DFT results

Crystal, Symmetry, Theory, DOS near EF (about ±0.4 eV) [states/eV per atom]
AuVTi2, No. 40, HSE12s, 0.591